Simulation summary

compound  symmetry  system  theory  remark  magnetization M [μ_B/atom]
alpha-Sr2CrO4  I4/mmm, No. 139  -  LDA  -  0.27
triclinic Os2AlInO8  P-1, No. 2  -  WC  -  0.12
tetragonal ScFeGe  I4/mmm, No. 139  -  HSE06  -  0.47
Mn2CoBi3S6  C2/m  -  r2SCAN  -  0.67
cubic MgNbCo2(110) surface  Fm-3m, No. 225  t_film = 6.3 Å  PBEsol  -  0.00
PaCl4  I41/amd  (110) surface, 8.8 Å film  LDA+SOC  doubtful: differences from other cells or methods may come from unequal k-meshes, smearings or other settings  0.12
FePdPt3  Cm  -  PBEsol  -  0.79
Ca2NiWO6  P21/c  -  HLE16  -  0.20
Sc3Mn2PdGe3  Amm2  -  HSE06  not the ground state  0.89
Nb4CrN5  I4/m  -  r²SCAN+rVV10  -  0.27
tetragonal Ba2CrO3F(100) surface  P4/nmm, No. 129  t_film = 7.9 Å  PBEsol  -  0.43
ScZr2Co  -  (100)-oriented film, thickness t ≈ 9 Å (ordered-cell indices), Ir substitution at the outermost Co sites  HSE06  -  0.03
MnPt3Cu  Cmcm  -  AM05  not the ground state  0.77
CdCoOS  -  (100)-oriented film, thickness t ≈ 11 Å (ordered-cell indices), Ca substitution at the outermost Cd sites  r2SCAN  doubtful: the cells may differ in a second way, such as a distortion that only some of them made, so their differences needn't come from the stated change  0.59
tetragonal MnFe2ZnN  P4/mmm, No. 123  -  r²SCAN+rVV10  -  1.62
LaCrSe3  Pnma  (010) surface, 5.9 Å film  r2SCAN  -  0.60